Compound	Case	Method	Remark	Out-of-plane polar cation-anion offset in cation plane 2 [Å]	Out-of-plane polar cation-anion offset in cation plane 3 [Å]	Out-of-plane polar cation-anion offset in cation plane 4 [Å]	Out-of-plane polar cation-anion offset in cation plane 5 [Å]	Out-of-plane polar cation-anion offset in cation plane 6 [Å]	Out-of-plane polar cation-anion offset in cation plane 7 [Å]
a shorted capacitor of polar (Pca21) Hf0.5Zr0.5O2 (001) between Mo(110) electrodes	8 cation planes thick, ordered alloy, bcc Mo strained to fit the film, abrupt single-domain model, polarization counted from cubic fluorite, polarized from bottom to top, with one O vacancy between cation planes 5 and 6 from the bottom, on a site that is fourfold in the bulk, one per 79 Å², neutral cell, planes counted from the interface that the polarization points away from	r2SCAN+rVV10	not checked against measurements	0.27	0.28	0.28	0.28	0.29	0.28